Calculations on the Ta_Y defect in hexagonal Ir2Y (space group P63/mmc) (25% Ta) with DFT-PBEsol yield a density of states within about 0.4 eV of the Fermi energy of 0.692 states/eV per atom.